Calculated properties

| Formula | System | Method | Remark | Result |
|---|---|---|---|---|
| the reaction NH3* → NH2* + H* on Mo(110) precovered with 10.7 O per nm² | 1.12 nm² cell | r2SCAN+rVV10//rev-vdW-DF2 | the same calculation in rev-vdW-DF2 missed its lab check on clean surfaces' barriers; the layer rearranges into a lower form than its reference; the layer has a lower arrangement that the search missed; the barrier may be too high, as the path starts above the reactants' lowest state | reverse activation barrier from the separately adsorbed products 1.60 eV |
| a-Al2O3 with OH coverage of 7.2 nm⁻² | surface O atom (bonded to 2 H and Al; donating an H bond to O; 0.1 Å below the adsorbate-free surface's top heavy atom) beside reacted MeSO3H (split into CH3O3S (on Al) and H (on O)), coverage = 0.90/nm2 | HSE06 ΔSCF on r2SCAN+rVV10 geometries | its lab check passed, but had no case like this; one small patch, and a learned potential made the glass; the surface is metastable, as it has a lower form; other products may be lower | BE(O 1s) relative to E_vac of the surface prior to adsorption (single-line experimental calibration) 539.98 eV; binding energy offset of the oxygen 1s photoemission peak from the substrate's own peak 3.99 eV |
| loss of O⁻ from N2O on gas-phase electron attachment to leave neutral N2 | parent molecule: nitrous oxide | r2SCAN-D4//ωB97X-D3(BJ) | not checked against measurements | thermochemical threshold Eth(0 K) 0.73 eV |
| gaseous GeClI | name: chloroiodogermylene | PBE0-D3(BJ)//ωB97X-D3(BJ) | not checked against measurements | adiabatic IE 9.34 eV; EA_adiab 1.71 eV |
| model native oxide of W: a-WO3, 4.1 OH nm⁻² | reaction O-H* + RuCpEt(CO)2 → O-Ru(C5H5)(CO)2* + C2H6 (RuCpEt(CO)2 = dicarbonyl(cyclopentadienyl)(ethyl)ruthenium), in-plane cell area 1.46 nm² | HSE06-D3(BJ)//r2SCAN+rVV10 | r2SCAN+rVV10 missed its lab check on barriers; a lower path may exist; one patch of a glass that a learned potential made | activation barrier from the adsorbed state 0.77 eV; transition-state energy relative to the separated reactants -0.18 eV |
| Cu* + Al(CH3)2ClI* → Cu(CH3)* + Al(CH3)ClI* on Al-terminated θ-CuAl2(001) | - | r2SCAN+rVV10//rev-vdW-DF2 | the same calculation in rev-vdW-DF2 missed its lab check; the surface itself rearranges; the path may rise further; only an estimate, as no saddle converged | E_act vs. separately adsorbed reactants 0.49 eV |
| In-Ga-Zn oxide (amorphous, 3:1:2 metal atomic ratio) | O atom (bonded to 2 In and 1 Zn at 1.93 to 2.14 Å), quenched sample no. 3, free of defects | DFT (r2SCAN) | such values missed their lab check; a learned potential made the glass | ¹⁷O quadrupolar coupling constant C_Q 2.90 MHz; η (EFG) 0.65 |
| shorted FeCAP made of (001)-oriented Pca21 Hf0.5Zr0.5O2 and (111)-oriented, titanium-terminated TiN electrodes | 8 cation planes thick, ordered alloy, rock-salt TiN strained to fit the film, abrupt single-domain model, polarization counted from cubic fluorite, with 1/2 N added for each outermost cation at its top interface | PBEsol on r2SCAN+rVV10 geometries | not checked against measurements; a band edge is near the Fermi level in r2SCAN+rVV10, so carriers may spill into the film; such voltages were far off in lab checks, mostly with the wrong sign | built-in voltage (ΦBn,top − ΦBn,bottom)/q at D = 0 0.11 V |